Calculated properties

Task: estimate the r2SCAN result for a strontium-for-gadolinium substitution (Sr$_{\mathrm{Gd}}$) in GdNiO$_{3}$ (gadolinium nickelate) [R-3c] (1 in every 8 substituted).
Answer: max. atomic spin moment m$_{s}$ 6.759 μB

Q: What does PBEsol+D4 give for a (100) slab of CaAl$_{4}$ [I4/mmm] (10.7 Å thin film)?
A: The work function φ is 3.89 eV.